DFT results

lithium fluoride (space group Fm3̄m), in shear on (111) along [11-2], other stresses relaxed; DFT-r2SCAN; distance between the Li-F neighbours that the load stretches most (at 0% shear strain) 1.995 Å; distance between the Li-F neighbours that the load stretches most (at 1.4% shear strain) 2.002 Å; distance between the Li-F neighbours that the load stretches most (at 3.5% shear strain) 2.014 Å; distance between the Li-F neighbours that the load stretches most (at 7% shear strain) 2.036 Å; distance between the Li-F neighbours that the load stretches most (at 10.5% shear strain) 2.059 Å; distance between the Li-F neighbours that the load stretches most (at 14% shear strain) 2.084 Å